First-principles data

crystal & case & functional & remark & O–Ge bond length [Å] & substrate–adsorbate bond distance d(O–Si) [Å] \\
\hline
Ge(100)-(2×1):H,OH with one of each on every dimer and all OH along the same edge of the row & surface O atom (bonded to Ge, and to Si of the adsorbate; 0.1 Å above the adsorbate-free surface's top heavy atom) beside the adsorbed product of the step O-H* + SiH2Cl2 → O-SiH2Cl* + HCl, coverage 0.78 per nm² & r²SCAN+rVV10 & the product may have lower forms & 1.81 & 1.61 \\